ordered Ga0.4Al0.6 (10-11) (space group R-3m, rhombohedral), 7.5 Å thick | r²SCAN+SOC (remark: doubtful) | density of states within about 0.2 eV of the Fermi level: 0.305 states/eV per atom